Simulation summary

formula, symmetry, functional, result
Pu3Br3Cl5, P-62m, r2SCAN+rVV10, calculated band-gap energy 0.05 eV
La2Co2SnGeC, Cm, r²SCAN, principal component of the electric field gradient at the tin site 11.9 ×10²¹ V/m²; electric field gradient asymmetry η at the tin nucleus 0.93; principal component of the electric field gradient at the germanium site 11.4 ×10²¹ V/m²; electric field gradient asymmetry η at the germanium nucleus 0.61; absolute value of the nuclear quadrupole coupling constant of germanium 54.0 MHz; highest pure quadrupole resonance frequency of germanium 8.73 MHz
Pb3O5, Cmce, r²SCAN, VB1–VB2 splitting 0.00 eV
Y3Sb2S, P-3m1, r2SCAN+rVV10, shear modulus of elasticity 46.6 GPa; Young's modulus E 115 GPa; Poisson ratio (ν) 0.24; mass density 5.66 g/cc; bulk modulus B 74.0 GPa; universal anisotropic index 0.97
Ti2In2C, R-3m, r²SCAN, number of electrons in occupied 3d states per Ti atom 2.8; occupied Ti 3d band centre relative to EF -2.25 eV; number of electrons in occupied 5s states per In atom 1.2; occupied In 5s band centre relative to EF -5.31 eV; number of electrons in occupied 5p states per In atom 2.1; occupied In 5p band centre relative to EF -2.99 eV
Ca3Mg9Ag2, Immm, r²SCAN, number of electrons in occupied 4d states per Ag atom 9.9; occupied Ag 4d band centre relative to EF -5.18 eV
HfZrAl2, Amm2, r²SCAN, bulk modulus B 120 GPa
VCr, Imma, r²SCAN, d(log moment)/d(log volume) 7.57; bulk modulus B 110 GPa
Y2CTe, P63/mmc, r²SCAN, wavelength of the reflectance dip 420 nm; reflectivity at the dip wavelength 24 %
Ga3AsTe2Se, Cm, r2SCAN+rVV10, number of electrons in occupied 4s states per Ga atom 1.1; DOS-weighted average of E − E_VBM over occupied Ga 4s states -7.19 eV; number of electrons in occupied 4p states per Ga atom 1.9; number of electrons in occupied 4s states per As atom 1.5; DOS-weighted average of E − E_VBM over occupied As 4s states -11.16 eV; number of electrons in occupied 4p states per As atom 3.6
Cu2AsO5, Cmcm, HSE06, calculated band-gap energy 1.12 eV
Ag5InGa2, Immm, r²SCAN, ħω_p 6.92 eV; Fermi-surface rms average of vF 10.8 ×10⁵ m/s; figure of merit ρ0λ 11.7 ×10⁻¹⁶ Ω m²; lowest Drude plasma frequency 6.76 eV; largest intraband plasma frequency 7.21 eV; product of bulk resistivity and mean free path (ρ0λ) along the optimal axis 11.3 ×10⁻¹⁶ Ω m²